- Ti7Ni6 in R-3m: HISS mean density of states in a window of roughly ±0.4 eV centred on E_F 0.820 states/eV per atom
- Nb2WSe6 in C2/m: r2SCAN+D3(BJ) mean density of states in a window of roughly ±0.4 eV centred on E_F 0.316 states/eV per atom